DFT results

HfCrRuAl (space group No. 216) by SevenNet-0 (machine-learned potential) → longitudinal acoustic velocity (polycrystalline average) 4.904 km s⁻¹, polycrystalline transverse sound velocity 2.024 km s⁻¹, θD from elastic constants 276.1 K